Crystal & Case & Functional & Remark & C_Q(¹⁷O) [MHz] & Electric field gradient asymmetry parameter \\
\hline
a-InGaZnO$_{4}$ (cooling rate 3 K/ps) & O atom (neighbours Ga at 1.77 Å (which has 4 O), Zn at 1.94 Å (4 O), In at 2.15 Å (5 O); 1.8 Å from the defect) at an O vacancy (charge +2; the missing O was bonded to 1 In, 1 Ga and 1 Zn; nearest metals Ga at 2.2 Å, In at 2.3 Å, Zn at 2.3 Å, Zn at 2.7 Å and Zn at 3.2 Å) & HSE06 on r²SCAN geometries & such values missed their lab check; a learned potential made the glass & 4.33 & 0.79 \\